Computed values

- ordered In$_{0.5}$Al$_{0.5}$As$_{0.5}$Sb$_{0.5}$ (P3m1), (11-20) surface plane, film thickness 8.6 Å: DFT-r2SCAN calculated E$_{gap}$ 1.5 eV
- In$_{2}$GeSiO$_{7}$ (Cm): DFT-HSE06 calculated E$_{gap}$ 4.2 eV